Computed values

Task: estimate the r2SCAN+rVV10 with HSE06 band edges result for InSe(0001) [P6₃/mmc] contacted by TbAs(100) (remark: this method failed a lab check: a barrier's change between two metals on one substrate; 4f levels left out).
Answer: Schottky barrier Φ_n -0.365 eV and Schottky barrier Φ_p 1.49 eV

Q: What does r2SCAN+rVV10 with HSE06 band edges give for AgCoO₂(101̄0) contacted by Pt(110), fit 2 (remark: this method failed a lab check: a barrier's change between two metals on one substrate)?
A: The Schottky barrier Φ_n is 0.984 eV and the Schottky barrier Φ_p is 1.81 eV.

Q: What does r2SCAN with HSE06 band edges give for a NiGa/GaAs(110) Schottky junction (remark: this method failed a lab check: a barrier's change between two contacts on one III–V crystal; this method failed a lab check: a barrier's change between two nitrides or other such compounds on Si or Ge)?
A: The Schottky barrier Φ_n is 0.627 eV and the Schottky barrier Φ_p is 0.598 eV.

Q: What does r2SCAN+rVV10 with HSE06 band edges give for BAsO₄(100) contacted by PdSi(111) (remark: this method failed a lab check: a barrier's change between two metals on one substrate)?
A: The Schottky barrier Φ_n is 1.33 eV and the Schottky barrier Φ_p is 5.42 eV.

Task: estimate the r2SCAN+rVV10 with HSE06 band edges result for hexagonal MoTe₂(0001) contacted by MoSi₂(110), fit 2 (remark: this method failed a lab check: a barrier's change between two metals on one substrate).
Answer: Schottky barrier Φ_n 0.319 eV and Schottky barrier Φ_p 0.889 eV

Task: estimate the r2SCAN+rVV10 with HSE06 band edges result for BeSiN₂(010) contacted by Ti(101̄0), fit 3 (remark: this method failed a lab check: a barrier's change between two metals on one substrate).
Answer: Schottky barrier Φ_n 2.77 eV and Schottky barrier Φ_p 3.73 eV

Task: estimate the r2SCAN+rVV10 with HSE06 band edges result for Bi(0001) on La2O3(0001) (A-type sesquioxide structure).
Answer: Schottky barrier Φ_n 2.74 eV

Q: What does r2SCAN+rVV10 with HSE06 band edges give for AlAsO₄(0001) contacted by Al(111) (remark: this method failed a lab check: a barrier's change between two metals on one substrate)?
A: The Schottky barrier Φ_n is 0.367 eV and the Schottky barrier Φ_p is 5.86 eV.

Q: What does r2SCAN+rVV10 with HSE06 band edges give for Al₂TiO₅(011) contacted by Nb₅Se₄(110) (remark: this method failed a lab check: a barrier's change between two metals on one substrate)?
A: The Schottky barrier Φ_n is 0.573 eV and the Schottky barrier Φ_p is 4.15 eV.

Task: estimate the r2SCAN+rVV10 with HSE06 band edges result for CaTiO₃(001) contacted by TiRu(110), fit 2 (remark: this method failed a lab check: a barrier's change between two metals on one substrate).
Answer: Schottky barrier Φ_n 0.232 eV and Schottky barrier Φ_p 3.69 eV

Q: What does r2SCAN+rVV10 with HSE06 band edges give for the ZrN(100)–1L GaSe interface (remark: the sheet didn't stay whole; this method failed a lab check: a barrier's change between two contacts, against spectra)?
A: The Schottky barrier Φ_n is 0.480 eV and the Schottky barrier Φ_p is 2.51 eV.

Q: What does r2SCAN+rVV10 with HSE06 band edges give for Be(0001) on BaF2(111) (fluorite structure)?
A: The Schottky barrier Φ_n is 3.09 eV.

Task: estimate the r2SCAN+rVV10 with HSE06 band edges result for the MoSi₂(110)–1L GeS interface (remark: the sheet didn't stay whole; this method failed a lab check: a barrier's change between two contacts, against spectra).
Answer: Schottky barrier Φ_n 0.949 eV and Schottky barrier Φ_p 1.45 eV

Q: What does r2SCAN+rVV10 with HSE06 band edges give for the Si-terminated La₂SiO₅(010)–Cd(0001) interface?
A: The Schottky barrier Φ_n is 2.21 eV.

Task: estimate the r2SCAN+rVV10 with HSE06 band edges result for Fm-3m Ag(111) on Fm-3m BaTe(100) (remark: this method failed a lab check: a barrier's change between two metals on one substrate).
Answer: Schottky barrier Φ_n 0.478 eV and Schottky barrier Φ_p 1.57 eV

Task: estimate the r2SCAN+rVV10 with HSE06 band edges result for AgCd₂GaS₄(100) contacted by W₅Si₃(100) (remark: this method failed a lab check: a barrier's change between two metals on one substrate).
Answer: Schottky barrier Φ_n 0.764 eV and Schottky barrier Φ_p 1.46 eV

Q: What does r2SCAN+rVV10 with HSE06 band edges give for BaSiN₂(010) contacted by CoGe(001) (remark: this method failed a lab check: a barrier's change between two metals on one substrate)?
A: The Schottky barrier Φ_n is 2.77 eV and the Schottky barrier Φ_p is 1.36 eV.

Task: estimate the r2SCAN+rVV10 with HSE06 band edges result for the Pt(111)–1L SnSe interface (remark: the sheet didn't stay whole; this method failed a lab check: a barrier's change between two contacts, against spectra).
Answer: Schottky barrier Φ_n 0.840 eV and Schottky barrier Φ_p 0.705 eV

Task: estimate the r2SCAN+rVV10 with HSE06 band edges result for P4/mmm CoPt(100) on P21/m PbTi3O7(100) (remark: this method failed a lab check: a barrier's change between two metals on one substrate).
Answer: Schottky barrier Φ_n 0.645 eV and Schottky barrier Φ_p 2.64 eV

Q: What does r2SCAN+rVV10 with HSE06 band edges give for AlP(110) contacted by IrO₂(100) (remark: this method failed a lab check: a barrier's change between two metals on one substrate)?
A: The Schottky barrier Φ_n is 1.39 eV and the Schottky barrier Φ_p is 0.878 eV.

Task: estimate the r2SCAN+rVV10 with HSE06 band edges result for monoclinic ZrO₂(111) contacted by Al(100) (remark: this method failed a lab check: a barrier's change between two metals on one substrate).
Answer: Schottky barrier Φ_n 0.761 eV and Schottky barrier Φ_p 4.44 eV
Experiment gives Al on ZrO2 a Schottky barrier for electrons of 2.7 eV (ALD film on (100) Si, internal photoemission).

Task: estimate the r2SCAN with HSE06 band edges result for a Ru/Cd₂SeTe(001) Schottky junction (remark: this method failed a lab check: a barrier's change between two contacts on one III–V crystal; this method failed a lab check: a barrier's change between two nitrides or other such compounds on Si or Ge).
Answer: Schottky barrier Φ_n 0.232 eV and Schottky barrier Φ_p 0.865 eV

Task: estimate the r2SCAN+rVV10 with HSE06 band edges result for the NiTe₂–1L MoSSe (S side down) interface (remark: this method failed a lab check: a barrier's change between two contacts, against spectra).
Answer: Schottky barrier Φ_n 0.396 eV and Schottky barrier Φ_p 1.55 eV

Q: What does r2SCAN with HSE06 band edges give for a V₃Si/InGaP₂(001) Schottky junction (remark: this method failed a lab check: a barrier's change between two contacts on one III–V crystal; this method failed a lab check: a barrier's change between two nitrides or other such compounds on Si or Ge)?
A: The Schottky barrier Φ_n is 0.721 eV and the Schottky barrier Φ_p is 1.01 eV.